Calculated properties

Compound	Case	Theory	Remark	Bader charge of the reacting Zn atom at the transition state [e]	Bader charge of the reacting F atom at the transition state [e]	Bader charge of the reacting H atom at the transition state [e]
fluorinated wz-ZnO(10-10), 11.9 F nm⁻²	ligand transfer F* + CH3COOH → CH3COO* + HF, which hands CH3COO to a top Zn atom (originally bonded to 4 F and 1 O), 1.34 nm² slab cell	r2SCAN+rVV10	the surface is metastable, as it has a lower form	1.47	-0.77	0.67